DFT results

Li4I3Br (Pmn21, No. 31) was studied in r2SCAN+SOC, where its spin splitting ΔE_VB equals 0.00 meV and its energy separation of the spin-split conduction bands equals 0.00 meV.

Within r²SCAN, Al8PdTi2 (P4/mmm, No. 123) is found to have a calculated band gap E_g of 0.00 eV.

Within r2SCAN shifted to the HSE06 gap, AlSrSi5O2N7 (P1, No. 1) is found to have an E_onset (direct absorption, α = 1/μm) of 5.49 eV, a calculated absorption edge offset above E_g of 0.74 eV, an E_onset (direct absorption, α = 10/μm) of 6.28 eV, a direct-transition absorption coefficient α(589 nm) of 0.00 per μm and a η_max of an ideal 0.5 μm thick solar cell (direct transitions only) of 0.0 %.

Pu2H2Br3Cl (P3m1, No. 156) was studied in HSE06, where its calculated smallest direct gap equals 3.16 eV.

Within r²SCAN, Sr2Ag9In3 (Cmcm) is found to have a ⟨q_Bader⟩(Sr) of 1.40 e, a ⟨q_Bader⟩(Ag) of -0.35 e and a ⟨q_Bader⟩(In) of 0.11 e.

Tl3NdPm2S6 (C2/m) was studied in r2SCAN+rVV10, where its shortest Pm–S distance equals 2.83 angstrom, its shortest Nd–S distance equals 2.84 angstrom and its shortest Tl–S distance equals 3.22 angstrom.

Within r²SCAN, Zn2Au4Ba3 (C2/m, No. 12) is found to have a volume per atom of 28.1 Å3/atom.

Li2Ca2Si5O13 (P-1) was studied in r²SCAN, where its electron effective mass for density of states calculations equals 0.53 m_e, its effective DOS N_c (T = 300 K) equals 9.8e+18 per cm³, its energy separation between the two lowest conduction bands equals 1.10 eV, its effective mass (holes) equals 30 m_e, its density of states effective mass of holes equals 14 m_e and its N_v at 300 K equals 1.3e+21 per cm³.

PtRh6Ru (P4/mmm, No. 123) was studied in r²SCAN, where its optical reflectivity R at 450 nm equals 77 %, its optical reflectivity R at 550 nm equals 81 %, its optical reflectivity R at 633 nm equals 82 % and its optical reflectivity R at 650 nm equals 82 %.

Within r2SCAN+rVV10, ThMnBa3S6 (R-3c, No. 167) is found to have an EFG tensor eigenvalue V_zz for S of 1.49 ×10²¹ V/m², an asymmetry parameter of the electric field gradient at S of 0.69, a magnitude of C_Q(S) of 2.49 MHz and a position of the highest-frequency peak in the sulfur NQR spectrum of 1.34 MHz.

Within r²SCAN, ZnAu2CuMg2Sc2 (P-4m2, No. 115) is found to have a rigidity modulus of 39.3 GPa, a Young's modulus of 103 GPa, a Poisson ratio of 0.32, a density of 7.82 g/cm³, a bulk modulus −V(∂P/∂V) of 93.6 GPa and an A^U of 1.5.

Ga2Au9Ca3 (Pnnm, No. 58) was studied in r²SCAN, where its ρλ product along the least favorable axis equals 25.4 ×10⁻¹⁶ Ω m².